We ran r²SCAN + T-matrix and Boltzmann transport on a Ru_Ga center in GaP (q = +1, defect density 1×10²⁰ cm⁻³, without phonon-carrier scattering) (remark: this method missed its lab check on dopants that give free carriers; the defect's scattering is probably a little low) and found that its κ_L at 200 K is 123 W/mK, its κ_L at 400 K is 59.3 W/mK and its κ_L at 600 K is 37.6 W/mK.